Calculated properties

orthorhombic WP₂, +2% biaxial strain in the (100) plane by MACE-MPA-0 (machine-learned potential) => lowest optical phonon frequency at Γ (imaginary shown as negative) 86.71 cm⁻¹